DFT results

Q: What does GGA-PBEsol give for FrScSe2 in P6_3/mmc?
A: The directional harmonic mean hole mass ⟨1/mh*⟩⁻¹ is 0.468 m0.

Task: estimate the r²SCAN result for CdScSbTe in R3m (remark: doubtful).
Answer: directional harmonic mean hole mass ⟨1/mh*⟩⁻¹ 1.537 m0

Q: What does GGA-PBEsol give for HfTi2SiO8 in Imm2?
A: The directional harmonic mean hole mass ⟨1/mh*⟩⁻¹ is 1.864 m0.

Task: estimate the r²SCAN result for Rb2K2BeP2 in R3m.
Answer: directional harmonic mean hole mass ⟨1/mh*⟩⁻¹ 2.310 m0, maximum zone-centre vibrational frequency of the computational cell 867.4 cm-1 and mixing energy relative to Rb4BeP2 and K4BeP2 in the R-3m structure 7.098 meV per atom

Task: estimate the r²SCAN result for MgScIrGe in F-43m.
Answer: directional harmonic mean hole mass ⟨1/mh*⟩⁻¹ 0.373 m0

Q: What does MS1 give for BaSrLaTaO6 in R3?
A: The directional harmonic mean hole mass ⟨1/mh*⟩⁻¹ is 2.106 m0 and the mixing energy relative to Ba2LaTaO6 and Sr2LaTaO6 in the R-3 structure is 3.955 meV per atom.

Q: What does GGA-PBEsol give for Ba3HfSnPbO9 in P3m1 (remark: doubtful)?
A: The directional harmonic mean hole mass ⟨1/mh*⟩⁻¹ is 1.125 m0.

Task: estimate the mBEEF result for BeCdZn2Te4 in Cm.
Answer: directional harmonic mean hole mass ⟨1/mh*⟩⁻¹ 0.287 m0

Task: estimate the r²SCAN result for YScAlN3 in P3m1.
Answer: directional harmonic mean hole mass ⟨1/mh*⟩⁻¹ 0.437 m0

Q: What does GGA-PBEsol give for NaKSeS in P3m1?
A: The directional harmonic mean hole mass ⟨1/mh*⟩⁻¹ is 1.153 m0.

Q: What does r²SCAN give for ScZn2SbSO5 in P1?
A: The directional harmonic mean hole mass ⟨1/mh*⟩⁻¹ is 1.317 m0, the maximum zone-centre vibrational frequency of the computational cell is 665.8 cm-1 and the mixing energy relative to ScZn2SbO6 and ScZn2SbS6 in the R3 structure is 60.74 meV per atom.

Task: estimate the rev-vdW-DF2 result for CsAlSeS in Ama2.
Answer: directional harmonic mean hole mass ⟨1/mh*⟩⁻¹ 2.959 m0 and mixing energy relative to CsAlS2 and CsAlSe2 in the Ama2 structure -8.653 meV per atom

Q: What does r²SCAN-L give for NaPSe2 in R3m?
A: The directional harmonic mean hole mass ⟨1/mh*⟩⁻¹ is 0.655 m0.

Task: estimate the r²SCAN-L result for ordered Cs1.5K0.5Se in P-4m2.
Answer: directional harmonic mean hole mass ⟨1/mh*⟩⁻¹ 2.237 m0

Q: What does LDA give for ScGaAl3N5 in Imm2?
A: The directional harmonic mean hole mass ⟨1/mh*⟩⁻¹ is 0.984 m0.

Task: estimate the GGA-PBEsol result for ZrGeO4 in Cmmm.
Answer: directional harmonic mean hole mass ⟨1/mh*⟩⁻¹ 1.696 m0, polycrystalline shear modulus in the Voigt-Reuss-Hill approximation 107.3 GPa, Young's modulus (Voigt–Reuss–Hill average) 276.5 GPa, polycrystalline Poisson's ratio ν (Hill average) 0.288 and longitudinal sound velocity vl (polycrystalline) 7.982 km s⁻¹